Within r2SCAN+rVV10, Fm-3m Cu(110) grown on P4_2/mnm TiO2(100) is found to have a shortest interfacial contact distance of 1.94 Å and a potential step due to the interface dipole of -0.912 eV.

an I4/mmm MoSi2(001)/F-43m InP(110) stack was studied in r2SCAN+rVV10 with HSE06 band edges (remark: this method failed a lab check: a barrier's change between two metals on one substrate), where its electron Schottky barrier equals 0.311 eV and its hole Schottky barrier equals 1.07 eV.